Calculated properties

DFT-r2SCAN predicts that PtSi (#62) (isostructural with MnP, axes chosen so that b < a < c, pulled parallel to [001], only the axial stress nonzero) (remark: in r2SCAN the structure is unstable, or nearly so, even before it's strained) has a dilatation at 1% applied strain in tension of 0.3 %, a dilatation at 2.5% applied strain in tension of 0.8 %, a dilatation at 5% applied strain in tension of 1.7 %, a dilatation at 7.5% applied strain in tension of 2.6 %, a dilatation at 10% applied strain in tension of 3.4 % and a dilatation at 11.2% applied strain in tension of 3.8 %.
DFT-r2SCAN predicts that an ordered alloy with Fe on 1 of 8 Ti sites in TiN (Fm-3m) (neutral Ti7FeN8 cell of symmetry Fm-3m, in tension along [100], other stresses relaxed) has a dilatation at 15% applied strain in tension of 9.9 %, a dilatation at 17.5% applied strain in tension of 11.6 % and a dilatation at 20% applied strain in tension of 13.3 %.
DFT-r2SCAN gives GaSb (F-43m) (under a constant hydrostatic pressure of 4 GPa, in tension along [100], other stresses relaxed, stress and strain counted from the hydrostatic state) a dilatation at 1% applied strain in tension of 0.3 %, a dilatation at 2.5% applied strain in tension of 0.8 %, a dilatation at 5% applied strain in tension of 1.7 %, a dilatation at 7.5% applied strain in tension of 2.7 %, a dilatation at 10% applied strain in tension of 3.8 % and a dilatation at 12.5% applied strain in tension of 4.9 %.
DFT-r2SCAN gives Pd2Si (#189) (Fe2P-type crystal, [0001] tensile test, cell otherwise free to relax) (remark: past the first instability in r2SCAN) a dilatation at 12.5% applied strain in tension of 3.7 %, a dilatation at 15% applied strain in tension of 4.7 %, a dilatation at 17.5% applied strain in tension of 5.8 %, a dilatation at 20% applied strain in tension of 7.0 %, a dilatation at 22.5% applied strain in tension of 8.3 % and a dilatation at 25% applied strain in tension of 9.6 %.
DFT-r2SCAN gives TaAl3 (I4/mmm) (D022 structure, in shear on (001) along [110], other stresses relaxed) (remark: past the first instability in r2SCAN) a ΔV/V0 at shear strain γ = 21% of 3.8 %, a ΔV/V0 at shear strain γ = 24.5% of 5.0 %, a ΔV/V0 at shear strain γ = 28% of 6.2 %, a ΔV/V0 at shear strain γ = 31.5% of 7.4 % and a ΔV/V0 at shear strain γ = 35% of 8.5 %.
DFT-r2SCAN predicts that Al3Sc (Pm-3m) (L12 structure, in uniaxial strain normal to (110), lateral lattice held) (remark: past the first instability in r2SCAN) has a dilatation at 42% applied strain in tension of 42.0 %.
DFT-r2SCAN gives Pt (Fm-3m) (in tension along [100], other stresses relaxed) (remark: a lower, probably false magnetic state was set aside; past the first instability in r2SCAN) a dilatation at 7.5% applied strain in tension of 1.9 %, a dilatation at 10% applied strain in tension of 2.8 %, a dilatation at 12.5% applied strain in tension of 3.8 %, a dilatation at 15% applied strain in tension of 5.1 %, a dilatation at 17.5% applied strain in tension of 6.4 % and a dilatation at 20% applied strain in tension of 7.7 %.
DFT-r2SCAN gives ZrN (#225) (under (110)[001] shear, all other stress components relaxed) (remark: past the first instability in r2SCAN) a ΔV/V0 at shear strain γ = 35% of 0.5 %, a ΔV/V0 at shear strain γ = 38.5% of 1.0 %, a ΔV/V0 at shear strain γ = 42% of 1.6 % and a ΔV/V0 at shear strain γ = 43.8% of 2.1 %.
DFT-r2SCAN gives TiO2 (#136) (rutile-type structure, uniaxial tension along [001], other stresses relaxed) (remark: past the first instability in r2SCAN) a dilatation at 1% applied strain in tension of 0.3 %, a dilatation at 2.5% applied strain in tension of 0.8 %, a dilatation at 5% applied strain in tension of 1.5 %, a dilatation at 7.5% applied strain in tension of 2.3 %, a dilatation at 10% applied strain in tension of 3.0 % and a dilatation at 12.5% applied strain in tension of 3.9 %.
DFT-r2SCAN predicts that Si3N4 (#159) (α-Si3N4 structure type, shear on the (0001) plane along [-12-10], all other stress components relaxed) (remark: the indices depend on the axes' setting, which may be turned 180° about c from the usual one) has a ΔV/V0 at shear strain γ = 1.4% of 0.0 %, a ΔV/V0 at shear strain γ = 3.5% of 0.0 %, a ΔV/V0 at shear strain γ = 7% of -0.1 %, a ΔV/V0 at shear strain γ = 10.5% of -0.3 %, a ΔV/V0 at shear strain γ = 14% of -0.5 % and a ΔV/V0 at shear strain γ = 17.5% of -0.9 %.
DFT-r2SCAN predicts that TiAl (#123) (L1₀, compressive loading along [110], remaining stress components relaxed to zero) has a volumetric strain (expansion positive) under 12% compressive strain of -6.3 %.
DFT-r2SCAN predicts that Ru (#225) (under uniaxial tension along [211], all other stress components relaxed) has a dilatation at 1% applied strain in tension of 0.5 %, a dilatation at 2.5% applied strain in tension of 1.3 % and a dilatation at 5% applied strain in tension of 2.7 %.
DFT-r2SCAN gives an ordered alloy with lanthanum at a site fraction x = 1/16 on the molybdenum sublattice of Mo (#229) (Mo15La cell in Pm-3m, no net charge, uniaxial-stress tension in [100], other stress components zero) a dilatation at 10.5% applied strain in tension of 5.2 %, a dilatation at 11.2% applied strain in tension of 5.4 %, a dilatation at 11.9% applied strain in tension of 5.5 % and a dilatation at 12.5% applied strain in tension of 5.6 %.
DFT-r2SCAN gives Nb (#229) (under (110)[1-10] shear, all other stress components relaxed) (remark: past the first instability in r2SCAN) a ΔV/V0 at shear strain γ = 22.8% of 1.6 % and a ΔV/V0 at shear strain γ = 24.5% of 1.8 %.
DFT-r2SCAN predicts that an ordered alloy with arsenic at a site fraction x = 1/16 on the germanium sublattice of Ge (#227) (neutral Ge15As supercell, space group F-43m, (111)[11-2] shear, all other stress components relaxed) has a ΔV/V0 at shear strain γ = 38.5% of -4.9 % and a ΔV/V0 at shear strain γ = 42% of -5.8 %.
DFT-r2SCAN gives an ordered alloy with yttrium at a site fraction x = 1/8 on the indium sublattice of InP (#216) (neutral In7YP8 supercell, space group F-43m, uniaxial tension along [111], all other stress components relaxed) a dilatation at 1% applied strain in tension of 0.4 %, a dilatation at 2.5% applied strain in tension of 1.2 %, a dilatation at 5% applied strain in tension of 2.4 %, a dilatation at 7.5% applied strain in tension of 3.7 %, a dilatation at 10% applied strain in tension of 5.2 % and a dilatation at 12.5% applied strain in tension of 6.8 %.